Simulation summary

formula  symmetry  system  theory  result
PbYMn2Te8  P4mm  wavelength: 633, thickness: 10  r2SCAN+rVV10  polarization contrast in reflectance at 633 nm 18 points; a* minus b* in the CIE L*a*b* colour space 26
CdGeO₃ perovskite  -  (120) facet  r2SCAN  ionization potential (IP) 7.0 eV
Ga₂MgAs₂Se₄  R3̄m  -  a learned potential, on a structure that the potential relaxed and DFT didn't  volume after relaxation with a machine-learning interatomic potential instead of DFT 23.49 A^3/atom; formation energy from a machine-learning potential on its own relaxed structure without DFT relaxation -0.723 eV atom⁻¹; ML-potential decomposition energy (negative if stable, structure relaxed by the potential and not by DFT) 37 meV/atom
cadmium zinc sulfide Cd₄ZnS₅  I4̄  -  r2SCAN+rVV10  theoretical density 4.72 g/cm3; decomposition energy ΔEd (compound minus competing phases) 6 meV/atom; atomization energy per atom 3.06 eV atom⁻¹